First-principles data

r2SCAN run on NbRh3Al2 in #164 (remark: the magnetic order is undecided) finished: energy change from FM to the most stable non-FM ordering = 0.0 meV per magnetic atom
r2SCAN+U run on CuV2O6 in P-1 (remark: the magnetic order is undecided) finished: energy change from FM to the most stable non-FM ordering = -0.4 meV per magnetic atom